Simulation summary

## bare Ir(111) surface, Cl atom (in Cl3Hf; bonded to Hf, and to Ir of the surface) of the adsorbed product of the step HfCl4 → HfCl3* + Cl*, at a coverage of 0.98/nm²
r2SCAN ΔSCF on r2SCAN+rVV10 geometries results
remark: its lab check passed, but had no case like this; the product may have lower forms
Cl 2p3/2 core-electron binding energy (CEBE) from E_F on a scale anchored to one measured line: 198.69 eV

## bare Mo(110) surface, Cl atom (bonded to Si, and to Mo of the surface; one of 3 alike) of intact adsorbed SiCl4, at a coverage of 0.89/nm²
RPBE ΔSCF on r2SCAN+rVV10 geometries results
remark: its lab check passed, but had no case like this; at best metastable, as a reacted form is lower
Cl 2p3/2 core-electron binding energy (CEBE) from E_F on a scale anchored to one measured line: 200.71 eV

## clean a-Al2O3 slab, Cl atom (bonded to Al of the surface) of reacted HfCl4 (split into Cl3Hf (on Al and O) and Cl (on Al)), at a coverage of 0.90/nm²
PBEsol ΔSCF on r2SCAN+rVV10 geometries results
remark: its lab check passed, but had no case like this; one small patch, and a learned potential made the glass; other products may be lower
Cl 2p3/2 BE (vs. E_vac of the adsorbate-free surface, one-point calibration to experiment): 204.27 eV

## α-cristobalite SiO2(101) with 4.9 single silanols per nm², Cl atom (in C3H8ClOSi; bonded to Si) of the adsorbed product of the step O-Si(nPr)Cl2* + H2O → O-Si(nPr)Cl(OH)* + HCl (earlier: Si(nPr)Cl3 binds at O-H and loses Cl as HCl), coverage 0.61 per nm²
HSE06 ΔSCF on r2SCAN+rVV10 geometries results
remark: its lab check passed, but had no case like this; the product may have lower forms
Cl 2p3/2 BE (vs. E_vac of the adsorbate-free surface, one-point calibration to experiment): 205.43 eV

## amorphous InGaZnO4 with 6.9 OH per nm², Cl atom (bonded to Si, and to Zn of the surface; accepting an H bond from O) of intact adsorbed SiCl4, coverage 0.86 per nm²
HSE06 ΔSCF on r2SCAN+rVV10 geometries results
remark: its lab check passed, but had no case like this; one small patch, and a learned potential made the glass; the surface is metastable, as it has a lower form; at best metastable, as a reacted form is lower
Cl 2p3/2 BE (vs. E_vac of the adsorbate-free surface, one-point calibration to experiment): 203.57 eV

## bare Al(111) surface, Cl atom (bonded to Ti; one of 2 alike) of intact adsorbed TiCl4, at a coverage of 0.91/nm²
RPBE ΔSCF on r2SCAN+rVV10 geometries results
remark: its lab check passed, but had no case like this
Cl 2p3/2 core-electron binding energy (CEBE) from E_F on a scale anchored to one measured line: 198.03 eV

## Si(100)-(2×1), with one Cl on each dimer atom, surface Cl atom (bonded to Si; level with the surface's top heavy atom; one of 8 alike)
PBEsol ΔSCF on r2SCAN+rVV10 geometries results
Cl 2p3/2 core-electron binding energy (CEBE) relative to vacuum after calibration to a single measured line: 204.49 eV

## clean m-HfO2(001), Cl atom (in Cl3Ti; bonded to Ti, and to 2 Hf of the surface) of reacted TiCl4 (split into Cl3Ti (on Hf and O) and Cl (on Hf)), at a coverage of 0.95/nm²
PBEsol ΔSCF on r2SCAN+rVV10 geometries results
remark: its lab check passed, but had no case like this; the surface is metastable, as it has a lower form; other products may be lower
Cl 2p3/2 BE (vs. E_vac of the adsorbate-free surface, one-point calibration to experiment): 205.44 eV

## bare Ru(0001) surface, Cl atom (in Cl4Mo; bonded to Mo, and to 2 Ru of the surface; one of 2 alike) of the adsorbed product of the step MoCl5 → MoCl4* + Cl*, at a coverage of 0.99/nm²
RPBE ΔSCF on r2SCAN+rVV10 geometries results
remark: its lab check passed, but had no case like this; the product may have lower forms
Cl 2p3/2 core-electron binding energy (CEBE) from E_F on a scale anchored to one measured line: 199.05 eV

## bare NiSi(010), in the setting Pnma, whose b is the shortest axis, Cl atom (bonded to Si of the surface; one of 2 alike) of reacted WCl6 (split into Cl4W (on Ni and Si) and 2 × Cl (on Si)), coverage 0.89 per nm²
r2SCAN ΔSCF on r2SCAN+rVV10 geometries results
remark: its lab check passed, but had no case like this; the thin slab distorts; the surface is metastable, as it has a lower form; other products may be lower
Cl 2p3/2 core-electron binding energy (CEBE) from E_F on a scale anchored to one measured line: 198.51 eV

## AlN(10-10) with 1 ML of NH2 on Al and 1 ML of H on N (1 ML = one per top-layer atom of that element), Cl atom (in AlCl2; bonded to Al; accepting 3 H bonds from N; one of 2 alike) of the adsorbed product of the step N-H* + AlCl3 → N-AlCl2* + HCl, at a coverage of 1.08/nm²
r2SCAN ΔSCF on r2SCAN+rVV10 geometries results
remark: its lab check passed, but had no case like this; the product may have lower forms
Cl 2p3/2 BE (vs. E_vac of the adsorbate-free surface, one-point calibration to experiment): 203.53 eV

## bare CoSi2(111), ending in a Si-Co-Si trilayer, Cl atom (bonded to Al) of intact adsorbed AlCl3, coverage 0.91 per nm²
r2SCAN ΔSCF on r2SCAN+rVV10 geometries results
remark: its lab check passed, but had no case like this
Cl 2p3/2 core-electron binding energy (CEBE) from E_F on a scale anchored to one measured line: 198.52 eV